At the r²SCAN level, AgC4Mg3O12 [C2, No. 5] shows an RMS atomic displacement (C, a axis, 298 K) of 0.075 angstrom, a C rms displacement from equilibrium along b, ⟨u_b²⟩^(1/2), at 298 K of 0.074 angstrom, a r.m.s. amplitude of thermal vibration of C along the c-axis at T = 298 K of 0.071 angstrom, an RMS atomic displacement (O, a axis, 298 K) of 0.094 angstrom, an O rms displacement from equilibrium along b, ⟨u_b²⟩^(1/2), at 298 K of 0.086 angstrom and a r.m.s. amplitude of thermal vibration of O along the c-axis at T = 298 K of 0.087 angstrom.

According to r²SCAN, TlSrVO4 [P212121] has an RMS atomic displacement (Tl, a axis, 298 K) of 0.125 angstrom, a Tl rms displacement from equilibrium along b, ⟨u_b²⟩^(1/2), at 298 K of 0.107 angstrom, a r.m.s. amplitude of thermal vibration of Tl along the c-axis at T = 298 K of 0.127 angstrom, an RMS atomic displacement (Sr, a axis, 298 K) of 0.104 angstrom, a Sr rms displacement from equilibrium along b, ⟨u_b²⟩^(1/2), at 298 K of 0.086 angstrom and a r.m.s. amplitude of thermal vibration of Sr along the c-axis at T = 298 K of 0.094 angstrom.

At the r2SCAN+rVV10 level, Pb15TiO17 [Pmm2] shows an RMS atomic displacement (Pb, a axis, 298 K) of 0.097 angstrom, a Pb rms displacement from equilibrium along b, ⟨u_b²⟩^(1/2), at 298 K of 0.101 angstrom, a r.m.s. amplitude of thermal vibration of Pb along the c-axis at T = 298 K of 0.115 angstrom, an RMS atomic displacement (Ti, a axis, 298 K) of 0.072 angstrom, a Ti rms displacement from equilibrium along b, ⟨u_b²⟩^(1/2), at 298 K of 0.077 angstrom and a r.m.s. amplitude of thermal vibration of Ti along the c-axis at T = 298 K of 0.105 angstrom.

At the r2SCAN+rVV10 level, AlBr6Ir [C2, No. 5] shows an RMS atomic displacement (Al, a axis, 298 K) of 0.099 angstrom, an Al rms displacement from equilibrium along b, ⟨u_b²⟩^(1/2), at 298 K of 0.099 angstrom, a r.m.s. amplitude of thermal vibration of Al along the c-axis at T = 298 K of 0.118 angstrom, an RMS atomic displacement (Ir, a axis, 298 K) of 0.086 angstrom, an Ir rms displacement from equilibrium along b, ⟨u_b²⟩^(1/2), at 298 K of 0.085 angstrom and a r.m.s. amplitude of thermal vibration of Ir along the c-axis at T = 298 K of 0.103 angstrom.

At the r2SCAN+U level, O6TaTiV2 [P1, No. 1] shows an RMS atomic displacement (V, a axis, 298 K) of 0.064 angstrom, a V rms displacement from equilibrium along b, ⟨u_b²⟩^(1/2), at 298 K of 0.064 angstrom, a r.m.s. amplitude of thermal vibration of V along the c-axis at T = 298 K of 0.064 angstrom, an RMS atomic displacement (O, a axis, 298 K) of 0.072 angstrom, an O rms displacement from equilibrium along b, ⟨u_b²⟩^(1/2), at 298 K of 0.073 angstrom and a r.m.s. amplitude of thermal vibration of O along the c-axis at T = 298 K of 0.073 angstrom.

At the r²SCAN level, Ga3PSe3 [Pmn21, No. 31] shows an RMS atomic displacement (Ga, a axis, 298 K) of 0.100 angstrom, a Ga rms displacement from equilibrium along b, ⟨u_b²⟩^(1/2), at 298 K of 0.098 angstrom, a r.m.s. amplitude of thermal vibration of Ga along the c-axis at T = 298 K of 0.102 angstrom, an RMS atomic displacement (P, a axis, 298 K) of 0.086 angstrom, a P rms displacement from equilibrium along b, ⟨u_b²⟩^(1/2), at 298 K of 0.090 angstrom and a r.m.s. amplitude of thermal vibration of P along the c-axis at T = 298 K of 0.088 angstrom.

According to r2SCAN+rVV10, CaH6O16S4 [P-1, No. 2] has an RMS atomic displacement (Ca, a axis, 298 K) of 0.135 angstrom, a Ca rms displacement from equilibrium along b, ⟨u_b²⟩^(1/2), at 298 K of 0.120 angstrom, a r.m.s. amplitude of thermal vibration of Ca along the c-axis at T = 298 K of 0.137 angstrom, an RMS atomic displacement (H, a axis, 298 K) of 0.211 angstrom, a H rms displacement from equilibrium along b, ⟨u_b²⟩^(1/2), at 298 K of 0.179 angstrom and a r.m.s. amplitude of thermal vibration of H along the c-axis at T = 298 K of 0.223 angstrom.

At the r²SCAN level, AgAsS3Zn [Cc, No. 9] shows an RMS atomic displacement (Ag, a axis, 298 K) of 0.145 angstrom, an Ag rms displacement from equilibrium along b, ⟨u_b²⟩^(1/2), at 298 K of 0.175 angstrom, a r.m.s. amplitude of thermal vibration of Ag along the c-axis at T = 298 K of 0.190 angstrom, an RMS atomic displacement (Zn, a axis, 298 K) of 0.113 angstrom, a Zn rms displacement from equilibrium along b, ⟨u_b²⟩^(1/2), at 298 K of 0.116 angstrom and a r.m.s. amplitude of thermal vibration of Zn along the c-axis at T = 298 K of 0.118 angstrom.

According to r2SCAN+rVV10, InSiTe3 [C2/m, No. 12] has an RMS atomic displacement (Te, a axis, 298 K) of 0.112 angstrom, a Te rms displacement from equilibrium along b, ⟨u_b²⟩^(1/2), at 298 K of 0.112 angstrom and a r.m.s. amplitude of thermal vibration of Te along the c-axis at T = 298 K of 0.128 angstrom.

According to r2SCAN+rVV10, AlInS2Se [Cmc21, No. 36] has an RMS atomic displacement (In, a axis, 298 K) of 0.098 angstrom, an In rms displacement from equilibrium along b, ⟨u_b²⟩^(1/2), at 298 K of 0.123 angstrom, a r.m.s. amplitude of thermal vibration of In along the c-axis at T = 298 K of 0.101 angstrom, an RMS atomic displacement (Al, a axis, 298 K) of 0.096 angstrom, an Al rms displacement from equilibrium along b, ⟨u_b²⟩^(1/2), at 298 K of 0.121 angstrom and a r.m.s. amplitude of thermal vibration of Al along the c-axis at T = 298 K of 0.093 angstrom.

At the r²SCAN level, Cu2HfS4Zn [I-42m, No. 121] shows a r.m.s. amplitude of thermal vibration of S along the c-axis at T = 298 K of 0.104 angstrom and a root-mean-square displacement of sulfur perpendicular to the c axis at 298 K of 0.110 angstrom.

At the r²SCAN level, CaLaO4 [Cm, No. 8] shows an RMS atomic displacement (O, a axis, 298 K) of 0.111 angstrom, an O rms displacement from equilibrium along b, ⟨u_b²⟩^(1/2), at 298 K of 0.132 angstrom and a r.m.s. amplitude of thermal vibration of O along the c-axis at T = 298 K of 0.108 angstrom.

According to r2SCAN+rVV10, CdGa4Sb4Se [R3m] has a r.m.s. amplitude of thermal vibration of Se along the c-axis at T = 298 K of 0.107 angstrom and a root-mean-square displacement of selenium perpendicular to the c axis at 298 K of 0.121 angstrom.

According to r²SCAN, Nb2O5 [P212121, No. 19] has an RMS atomic displacement (Nb, a axis, 298 K) of 0.076 angstrom, a Nb rms displacement from equilibrium along b, ⟨u_b²⟩^(1/2), at 298 K of 0.075 angstrom, a r.m.s. amplitude of thermal vibration of Nb along the c-axis at T = 298 K of 0.071 angstrom, an RMS atomic displacement (O, a axis, 298 K) of 0.106 angstrom, an O rms displacement from equilibrium along b, ⟨u_b²⟩^(1/2), at 298 K of 0.092 angstrom and a r.m.s. amplitude of thermal vibration of O along the c-axis at T = 298 K of 0.098 angstrom.

At the r²SCAN level, Cu2CdGeTe2S2 [C2] shows an RMS atomic displacement (Ge, a axis, 298 K) of 0.093 angstrom, a Ge rms displacement from equilibrium along b, ⟨u_b²⟩^(1/2), at 298 K of 0.096 angstrom, a r.m.s. amplitude of thermal vibration of Ge along the c-axis at T = 298 K of 0.098 angstrom, an RMS atomic displacement (Te, a axis, 298 K) of 0.106 angstrom, a Te rms displacement from equilibrium along b, ⟨u_b²⟩^(1/2), at 298 K of 0.103 angstrom and a r.m.s. amplitude of thermal vibration of Te along the c-axis at T = 298 K of 0.102 angstrom.

At the r²SCAN level, FeAl2Se3S [P1] shows an RMS atomic displacement (Fe, a axis, 298 K) of 0.110 angstrom, a Fe rms displacement from equilibrium along b, ⟨u_b²⟩^(1/2), at 298 K of 0.103 angstrom, a r.m.s. amplitude of thermal vibration of Fe along the c-axis at T = 298 K of 0.119 angstrom, an RMS atomic displacement (Al, a axis, 298 K) of 0.103 angstrom, an Al rms displacement from equilibrium along b, ⟨u_b²⟩^(1/2), at 298 K of 0.102 angstrom and a r.m.s. amplitude of thermal vibration of Al along the c-axis at T = 298 K of 0.100 angstrom.

At the r²SCAN level, AsCu3S2Se2 [Fmm2, No. 42] shows an RMS atomic displacement (Se, a axis, 298 K) of 0.105 angstrom, a Se rms displacement from equilibrium along b, ⟨u_b²⟩^(1/2), at 298 K of 0.095 angstrom, a r.m.s. amplitude of thermal vibration of Se along the c-axis at T = 298 K of 0.099 angstrom, an RMS atomic displacement (S, a axis, 298 K) of 0.099 angstrom, a S rms displacement from equilibrium along b, ⟨u_b²⟩^(1/2), at 298 K of 0.100 angstrom and a r.m.s. amplitude of thermal vibration of S along the c-axis at T = 298 K of 0.101 angstrom.

According to r2SCAN+rVV10, Al2Mg3Se6 [R3, No. 146] has a r.m.s. amplitude of thermal vibration of Mg along the c-axis at T = 298 K of 0.129 angstrom, a root-mean-square displacement of magnesium perpendicular to the c axis at 298 K of 0.123 angstrom, a r.m.s. amplitude of thermal vibration of Al along the c-axis at T = 298 K of 0.106 angstrom, a root-mean-square displacement of aluminum perpendicular to the c axis at 298 K of 0.112 angstrom, a r.m.s. amplitude of thermal vibration of Se along the c-axis at T = 298 K of 0.113 angstrom and a root-mean-square displacement of selenium perpendicular to the c axis at 298 K of 0.118 angstrom.

At the r2SCAN+rVV10 level, HfGeS4 [Cmc21] shows an RMS atomic displacement (Hf, a axis, 298 K) of 0.066 angstrom, a Hf rms displacement from equilibrium along b, ⟨u_b²⟩^(1/2), at 298 K of 0.097 angstrom, a r.m.s. amplitude of thermal vibration of Hf along the c-axis at T = 298 K of 0.081 angstrom, an RMS atomic displacement (Ge, a axis, 298 K) of 0.082 angstrom, a Ge rms displacement from equilibrium along b, ⟨u_b²⟩^(1/2), at 298 K of 0.108 angstrom and a r.m.s. amplitude of thermal vibration of Ge along the c-axis at T = 298 K of 0.085 angstrom.

At the r²SCAN level, CdCu2GeS3Te [Cm, No. 8] shows an RMS atomic displacement (Cu, a axis, 298 K) of 0.131 angstrom, a Cu rms displacement from equilibrium along b, ⟨u_b²⟩^(1/2), at 298 K of 0.131 angstrom, a r.m.s. amplitude of thermal vibration of Cu along the c-axis at T = 298 K of 0.130 angstrom, an RMS atomic displacement (Cd, a axis, 298 K) of 0.119 angstrom, a Cd rms displacement from equilibrium along b, ⟨u_b²⟩^(1/2), at 298 K of 0.124 angstrom and a r.m.s. amplitude of thermal vibration of Cd along the c-axis at T = 298 K of 0.130 angstrom.

According to r2SCAN+rVV10, Ag2In2SeTe3 [C2, No. 5] has an RMS atomic displacement (Ag, a axis, 298 K) of 0.190 angstrom, an Ag rms displacement from equilibrium along b, ⟨u_b²⟩^(1/2), at 298 K of 0.190 angstrom, a r.m.s. amplitude of thermal vibration of Ag along the c-axis at T = 298 K of 0.197 angstrom, an RMS atomic displacement (In, a axis, 298 K) of 0.133 angstrom, an In rms displacement from equilibrium along b, ⟨u_b²⟩^(1/2), at 298 K of 0.141 angstrom and a r.m.s. amplitude of thermal vibration of In along the c-axis at T = 298 K of 0.141 angstrom.

According to r²SCAN, NaC2O3N2H3 [P21/m] has an RMS atomic displacement (O, a axis, 298 K) of 0.122 angstrom, an O rms displacement from equilibrium along b, ⟨u_b²⟩^(1/2), at 298 K of 0.190 angstrom, a r.m.s. amplitude of thermal vibration of O along the c-axis at T = 298 K of 0.106 angstrom, an RMS atomic displacement (N, a axis, 298 K) of 0.123 angstrom, a N rms displacement from equilibrium along b, ⟨u_b²⟩^(1/2), at 298 K of 0.161 angstrom and a r.m.s. amplitude of thermal vibration of N along the c-axis at T = 298 K of 0.096 angstrom.

According to r2SCAN+rVV10, O12Se2TlV3 [P63, No. 173] has a r.m.s. amplitude of thermal vibration of Tl along the c-axis at T = 298 K of 0.241 angstrom, a root-mean-square displacement of thallium perpendicular to the c axis at 298 K of 0.181 angstrom, a r.m.s. amplitude of thermal vibration of V along the c-axis at T = 298 K of 0.097 angstrom, a root-mean-square displacement of vanadium perpendicular to the c axis at 298 K of 0.077 angstrom, a r.m.s. amplitude of thermal vibration of Se along the c-axis at T = 298 K of 0.080 angstrom and a root-mean-square displacement of selenium perpendicular to the c axis at 298 K of 0.095 angstrom.

According to r²SCAN, CuGe2P3 [Imm2, No. 44] has an RMS atomic displacement (Cu, a axis, 298 K) of 0.092 angstrom, a Cu rms displacement from equilibrium along b, ⟨u_b²⟩^(1/2), at 298 K of 0.088 angstrom, a r.m.s. amplitude of thermal vibration of Cu along the c-axis at T = 298 K of 0.092 angstrom, an RMS atomic displacement (Ge, a axis, 298 K) of 0.081 angstrom, a Ge rms displacement from equilibrium along b, ⟨u_b²⟩^(1/2), at 298 K of 0.076 angstrom and a r.m.s. amplitude of thermal vibration of Ge along the c-axis at T = 298 K of 0.080 angstrom.